Computed values

[r²SCAN] HgZn3Se4 in P-4m2: θD from the mean sound velocity = 231.5 K
[LDA] MgCo2Pb in #123: θD from the mean sound velocity = 348.8 K
[PET-MAD-S 1.6+D3(BJ) (machine-learned potential)] RbKNaSb in #187: θD from the mean sound velocity = 179.2 K
[PET-OMAD-S (machine-learned potential)] Mg2Sc2Pd3Pt9 in #8, Cm atomic arrangement with 42% mixed pairs: θD from the mean sound velocity = 309.7 K